compound & space group & functional & result \\
\hline
PtNi$_{2}$Zn & I$\bar{4}$m2 & PBEsol+SOC & density of electronic states g(E) within roughly 0.2 eV on either side of the Fermi level 1.155 states/eV per atom; largest on-site spin moment 0.509 μB; maximum on-site orbital magnetic moment (absolute value) 0.066 μB \\
BaAu$_{2}$Cu$_{3}$ & P6/mmm & PET-OMat-S (machine-learned potential) & shear modulus (VRH average) 28.80 GPa; Young's modulus (Voigt–Reuss–Hill average) 76.99 GPa; elastic constant C$_{11}$ 105.1 GPa; elastic constant C$_{12}$ 51.84 GPa; elastic constant C$_{13}$ 66.92 GPa; elastic constant C$_{33}$ 140.9 GPa \\